Calculated properties

N_i near the SiO2/Si3N4 interface, 1.3 Å deep in a-Si3N4 from interface 1, coordination 1 N + 1 Si (q = +1), 1 N + 2 Si (q = -1); r²SCAN (remark: one site in one model; shallow levels aren't counted); stable charge state at the VBM of amorphous Si3N4: 1 e; most stable charge state when EF lies at the CBM of a-Si3N4: -1 e